PET-OMat-S (machine-learned potential) run on Al2As3B (#156), external pressure of 4.5 GPa finished: mean phonon thermal conductivity κph at a temperature of 300 K = 32.01 W/(m K), lattice thermal conductivity perpendicular to the c axis at 300 K = 35.59 W/(m K), lattice contribution to the c-axis thermal conductivity at 300 K = 24.85 W/(m K), Tr(κL)/3 at 300 K with zero isotopic mass variance = 32.20 W/(m K)
PET-OMAD-S (machine-learned potential) run on ordered AlP0.2Sb0.8 (#82), (001) in-plane biaxial strain of +1.2% finished: mean phonon thermal conductivity κph at a temperature of 300 K = 22.18 W/(m K), lattice thermal conductivity perpendicular to the c axis at 300 K = 23.02 W/(m K), lattice contribution to the c-axis thermal conductivity at 300 K = 20.48 W/(m K), Tr(κL)/3 at 300 K with zero isotopic mass variance = 22.47 W/(m K)
PET-OMat-S (machine-learned potential) run on ordered In0.6Al0.4As (#160) finished: mean phonon thermal conductivity κph at a temperature of 300 K = 14.63 W/(m K), lattice thermal conductivity perpendicular to the c axis at 300 K = 17.51 W/(m K), Tr(κL)/3 at 300 K with zero isotopic mass variance = 14.64 W/(m K)
r²SCAN run on Ga2GeN4Zn (#121), (001) in-plane biaxial strain of +4.5% finished: mean phonon thermal conductivity κph at a temperature of 300 K = 55.38 W/(m K), lattice thermal conductivity perpendicular to the c axis at 300 K = 54.57 W/(m K), Tr(κL)/3 at 300 K with zero isotopic mass variance = 59.28 W/(m K)